crystal; symmetry; case; lab value; theory; remark; result
TiVMoCo (1 1 0) surface; F-43m, cubic; 10.5 Å film; -; HSE06; -; density of states within about 0.2 eV of the Fermi energy 0.503 states/eV per atom
CoNiCu4 (0 1 0) surface; Cm, monoclinic; 6.1 Å film; -; EAM (force field); -; surface energy 1.84 J/m2
Hf2TiNbN4; R3m; (11-20) surface, 7.8 Å film; -; PBEsol; -; electron work function 3.52 eV
SrMg5Y4; P4/mmm; La substituting for Y (next to 8 Mg and 6 Y), 1 in 16; -; PBEsol; -; substitutional energy 0.06 eV
BaAg5Ga2 (0 1 0) surface; Immm, orthorhombic; 11.3 Å film; -; r²SCAN+D4; -; electron work function 3.55 eV
gamma2-Mn5Al8; R3m, rhombohedral; -; formation enthalpy -40.8 kcal/mol (298 K); LDA; doubtful: it includes the strain energy of another functional's geometry; formation energy from the elements -0.08 eV atom⁻¹
TaSi2; P3112; Ca substituting for Ta, 1 in 9; -; PET-OMAD-S (machine-learned potential); -; substitutional energy 2.81 eV
BaAgBiSe3; P2_1/m, monoclinic; Sn_Bi center, 1 in 4; -; N12; doubtful: the moment doesn't fit the electron count, so bands are partly filled on this k-mesh; "total magnetic moment per cell 0.588 μB; max. atomic spin moment m_s 0.100 μB"
MgTiZn2; Fm-3m, cubic; -; -; HSE06; -; calculated energy band gap 0.00 eV
PtNi2 (0 0 1) surface; Cmcm, orthorhombic; 9.2 Å film; -; HSE06; doubtful: the cells may be in different spin or electronic states, so their differences needn't come from the stated change; "density of states within about 0.2 eV of the Fermi energy 0.263 states/eV per atom; spin polarization near the Fermi level -9.87 %; max. atomic spin moment m_s 1.238 μB"
WRh2Co; -; (100) film, about 8 Å thick ({0001} on the underlying hexagonal axes), with Ir for the outermost Co; -; HISS; -; calculated energy band gap 0.00 eV
CaCuSn; Pnma, orthorhombic; -; -; OFR2; -; density of states within about 0.4 eV of the Fermi energy 0.421 states/eV per atom
ordered MoS1.5Te0.5; Pmc2_1, orthorhombic; neutral V_S center (site 3 of 3), 24-atom cell, from the pure elements; -; SevenNet-l3i5 (machine-learned potential); doubtful: it includes the strain energy of another functional's geometry; formation enthalpy 2.25 eV
BaCuN; P42/mmc; neutral N vacancy, 24-atom cell; -; AM05; -; calculated occupied-unoccupied gap 0.000 eV
Ga2AlAs3; C2; (100) surface, 18.0 Å film; -; r2SCAN; -; E_vac − E_CBM 4.04 eV
PtPdAuBi; F-43m, cubic; -; -; HSE06; doubtful; density of states within about 0.4 eV of the Fermi energy 0.306 states/eV per atom